Computed values

## ScGa2AlO6 (C2/c)
HISS results
calculated bandgap: 6.10 eV